| Crystal | Case | Theory | Remark | Result |
|---|---|---|---|---|
| CH3 adsorbed on Al-terminated Al3Ti(110) precovered with 17.9 Ti per nm² | 1.4 nm² cell | r²SCAN+rVV10//rev-vdW-DF2 | the same calculation in rev-vdW-DF2 missed its lab check on clean surfaces; the program warned about an electronic state | energy of adsorption (negative = exothermic) -3.12 eV; E_ads − E_ads(clean surface), positive if weaker -1.36 eV |
| oxidative addition reaction PtCl₂(CO)₂ + HF → PtHCl₂F(CO)₂ in the gas phase | - | ωB97M-V//ωB97X-D3(BJ) | this method missed its lab check on transition metals' reaction enthalpies | enthalpy of reaction at 298 K 171.3 kJ/mol; free enthalpy of reaction ΔrG at 100 °C and 1 bar 220.3 kJ/mol; free enthalpy of reaction ΔrG at 200 °C and 1 bar 233.8 kJ/mol; free enthalpy of reaction ΔrG at 300 °C and 1 bar 247.2 kJ/mol; free enthalpy of reaction ΔrG at 400 °C and 1 bar 260.6 kJ/mol |
| tin silicate model compound Si(OH)₃-OSn(OH)₃ undergoing Si–O cleavage by H₃PO₄ in aqueous medium | 3 additional explicit H₂O, etchant at 1 mol L⁻¹, associative reaction path | ωB97M-V/SMD//B3LYP-D4 | this method missed its lab check; includes the metal's uptake of water; the metal may hold too few waters; forms with a further bridge, which can be much lower, were left out | complexation free energy at 25 °C (reactant complex minus separated reactants) -45.0 kJ/mol; G_rel of the 1st intermediate (adduct, T = 25 °C, referenced to separated reactants) -19.9 kJ/mol; Gibbs free energy change for forming the third intermediate (adduct) from the isolated reactants at 25 °C -4.7 kJ/mol |
| an O vacancy with added F near the interface of SiO2 on Si(001) (model 3) | 5.6 Å into the amorphous SiO2 from interface 1 | DFT-r2SCAN | one site in one model; shallow levels aren't counted | stable charge state at the Si VBM 1 e; most stable charge state for a Fermi level at the Si conduction-band edge 0.00 e |
| (101̄0)-oriented AlN whose outermost Al atoms each carry one NH₂ and whose outermost N atoms each carry one H | surface N atom (bonded to 2 H and Al, and to Al of the adsorbate; donating 2 H bonds to N; level with the adsorbate-free surface's top heavy atom; one of 2 alike) beside the adsorbed product of the step N-AlMe(OiPr)* + N2H4 → N-Al(OiPr)(NHNH2)* + CH4 (earlier: AlMe2(OiPr) monomer binds at N-H and loses Me as CH4), 1.08 nm⁻² coverage | r²SCAN ΔSCF on r²SCAN+rVV10 geometries | its lab check passed, but had no case like this; the product may have lower forms | N 1s core ionization energy (relative to the vacuum level of the surface with no adsorbate, calibrated using one experimental peak) 402.27 eV; N 1s relative binding energy (substrate line set to zero) 1.40 eV; initial-state component of the N 1s binding energy shift with respect to the substrate line 0.45 eV; N 1s core-level shift from the substrate line (final-state part only) 0.95 eV |
| chlorine substituting for oxygen in amorphous indium gallium zinc oxide (In:Ga:Zn = 1:3:2) | O site, original bond lengths Ga–O 1.85 Å, In–O 2.06 and 2.12 Å, Zn–O 2.47 Å | HSE06 (relaxed in HSE06) | a learned potential made the glass; not checked against measurements; one site in one model | Fermi level, counted upwards from the conduction band minimum, at which the ion takes two electrons and parts into a neutral O vacancy and a distant ion (charge +1) -0.36 eV |
| cassiterite (tin dioxide) | Zn_Sn-Ta_Sn associate, charge +1, spin 1, about C1 symmetry, nucleus: Ta with 6 O at 1.86 to 2.09 Å, part of the defect, 4.9 Å from the atom with the most spin | PBEsol on HSE06 geometries | not a gapped ground state in this method | local spin population from Voronoi analysis -0.003 electrons |
| an O vacancy with 2 N in place of 2 O beside it near the interface of amorphous HfO2 on monolayer MoS2 | 1.1 Å into the amorphous HfO2 from interface 1 | HSE06+D3(BJ) | one site in one model; a metastable level; includes a wider rearrangement of the stack; this method missed its lab check | CTL (+1/0) referenced to the VBM of single-layer MoS₂ 0.90 eV |